Q: What does r2SCAN+U+rVV10 give for LiMnI3 (C2/m)?
A: The Mn 3d electron count per atom (filled states) is 5.3, the occupied Mn 3d band center relative to the valence band maximum is -3.60 eV, the I 5p electron count per atom (filled states) is 5.6 and the occupied I 5p band center relative to the valence band maximum is -1.50 eV.

Q: What does DFT-r2SCAN give for V6MoRu5 (No. 65)?
A: The magnetic moment at the Mo site is -0.33 μB.

Task: estimate the r2SCAN+rVV10 result for PSeAt (No. 14).
Answer: P 3p electron count per atom (filled states) 3.0, occupied P 3p band center relative to the valence band maximum -3.84 eV, Se 4p electron count per atom (filled states) 4.2, occupied Se 4p band center relative to the valence band maximum -2.94 eV, At 6p electron count per atom (filled states) 5.0 and occupied At 6p band center relative to the valence band maximum -1.90 eV

Q: What does DFT-r2SCAN give for Ca2Pd2Bi (No. 71)?
A: The interband contribution to ε_2 at 3 eV is 8.3 and the interband contribution to ε_2 at 5 eV is 6.6.

Task: estimate the DFT-r2SCAN result for CeAuGe (P63/mmc).
Answer: E_form -0.90 eV atom⁻¹

Q: What does DFT-r2SCAN give for La13Zn2 (No. 2)?
A: The magnetic moment per atom is 0.00 μB/atom.

Q: What does r2SCAN+rVV10 give for BiGaAlSe4 (No. 126)?
A: The calculated E_gap is 2.48 eV.

Q: What does DFT-r2SCAN give for Sr3Ag4Al4 (No. 217) (remark: elastically unstable)?
A: The C11 is 100 GPa, the C12 is 33.2 GPa and the C44 is -1.6 GPa.